Computed values

| Compound | Space group | Theory | Remark | Mixing enthalpy with respect to F4̄3m LiNbFeSn and F4̄3m LiNbOsSn [meV per atom] |
|---|---|---|---|---|
| orthorhombic Li₃Nb₃FeOs₂Sn₃ | Imm2 | N12-SX | doubtful: it includes the strain energy of another functional's geometry | 6.184 |
| orthorhombic Li₃Nb₃Fe₂OsSn₃ | Imm2 | mBEEF | - | 6.324 |